Q: What does r2SCAN+rVV10 give for a t-ZrO<sub>2</sub> (110) slab in vacuum (P42/nmc, 2 cation layers) (indexed on a 3.6 × 3.6 × 5.2 Å cell, with 2 × (O replaced by 2 F) on each face per 26 Å² cell) (remark: not checked against measurements; the film left that phase as it relaxed, and what it became depends on the search)?
A: The surface excess energy per unit area, averaged over the top and bottom surfaces and referenced to the crystal and free HF and H<sub>2</sub>O at 0 K is -1.463 J m⁻², the relative energy (references: monoclinic P21/c bulk, free HF and free H<sub>2</sub>O, 0 K) is -1146.7 meV per cation and the absolute electrostatic potential energy difference between the vacuum regions on either side of the slab is 0.00 eV.

Q: What does HSE06 on r2SCAN+rVV10 geometries give for an unsupported 8-cation-layer (011) slab cleaved from ferroelectric o-Hf<sub>0.5</sub>Zr<sub>0.5</sub>O<sub>2</sub> (Pca21) (polar axis c, Hf and Zr in alternate planes, in-plane lattice relaxed, with areas as cut, bare, faces named by its polarization as cut) (remark: not checked against measurements; the film left that phase as it relaxed, and what it became depends on the search)?
A: The slab energy in excess of the bulk crystal divided by the total area of both surfaces is 0.910 J m⁻², the energy above the bulk monoclinic (P21/c) polymorph is 332.5 meV per cation and the ΔE<sub>vac</sub> (P+ surface minus P− surface) is 0.00 eV.

Q: What does r2SCAN+rVV10 give for an unsupported 8-cation-layer (101) slab cleaved from ferroelectric o-HfO<sub>2</sub> (Pca21) (polar axis c, with 4 H2O taken up on each face per 36 Å² cell) (remark: not checked against measurements; includes the effect of the field from its faces' net charge; it may have no barrier to the lower form; only metastable)?
A: The surface excess energy per unit area relative to the parent crystal and gaseous H<sub>2</sub>O at 0 K, averaged over both sides is -0.286 J m⁻², the relative energy (references: bulk monoclinic P21/c and free H<sub>2</sub>O, 0 K) is -36.4 meV per cation and the excess energy over the most stable geometry identified for the same slab is 4 meV per cation.